First-principles data

Q: What does r2SCAN+rVV10 on rev-vdW-DF2 geometries give for an ordered monolayer of the carboxylic acid C13H23F3O2 (R-COOH → RCOO* + ½ H2, R = 12,12,12-trifluorododecyl) on Rh(111) (clean surface) (coverage 4.6 molecules nm⁻², 2 per surface cell) (remark: this kind of calculation missed its lab check; such changes were mostly too negative)?
A: The work function change upon coating is 0.13 eV.

Q: What does r2SCAN+rVV10 on rev-vdW-DF2 geometries give for an ordered monolayer of the silanetriol C10H7F17O3Si (O-H* + R-Si(OH)3 → O-Si(OH)2R* + H2O, R = 1H,1H,2H,2H-perfluorodecyl) on 4H-SiC(0001) slab whose top Si atoms each carry one OH (coverage 2.44 molecules nm⁻², 1 per surface cell) (remark: this kind of calculation missed its lab check; on the hexagonally stacked one of this polytype's two terraces; such changes were mostly too negative; the silanes aren't cross-linked; the uncoated slab has two close forms, which differ in work function)?
A: The WF shift vs. uncoated substrate (flat-band vacuum-level step) is 0.33 eV.